DFT results

At the PBEsol level, Rb2Mg2PSb [No. 99] shows a conduction-band effective mass of 0.17 m_0.
According to RPA@r²SCAN, BSe [No. 164] has a ΔH_f of -0.28 eV per atom.
At the HSE06 level, TiAuB [Cmcm] shows a mean density of states in a window of roughly ±0.2 eV centred on E_F of 0.266 states/eV per atom.
According to PET-OMAD-S (machine-learned potential), W3Ta4Mo5 [No. 44] has an atomic volume of 16.1 Å^3/atom.
According to r²SCAN, CaS3 [No. 41] (under biaxial strain of -0.75% in the (001) plane) has a d_max from S to its first coordination shell of 2.072 Å and a relative change in the (001) interplanar spacing of 0.772 %.
At the PBEsol level, RbNaTeI6 [No. 149] shows an atomic volume of 46.8 Å^3/atom.
At the PBEsol level, Ga4PAsSb2 [No. 25] (remark: without LO-TO splitting) shows a highest phonon wavenumber at q = 0 (without LO–TO splitting) of 323 cm⁻¹.
At the r²SCAN level, WRuCu2 [No. 63] (remark: without LO-TO splitting) shows a highest phonon wavenumber at q = 0 (without LO–TO splitting) of 244 cm⁻¹.
According to r²SCAN, MgCdSSe [No. 25] (under biaxial strain of +0.8% in the (010) plane) (remark: without LO-TO splitting) has a highest phonon wavenumber at q = 0 (without LO–TO splitting) of 325 cm⁻¹.
According to HSE06, BaPtGe3 [No. 107] has a calculated VBM–CBM gap of 0.00 eV.
At the r²SCAN level, BaZn2Al [No. 166] shows an electrical resistivity at 300 K of 39.7 μΩ-cm.
At the PBEsol level, Zn3GeN [Pm-3m] shows a mean density of states in a window of roughly ±0.2 eV centred on E_F of 0.426 states/eV per atom.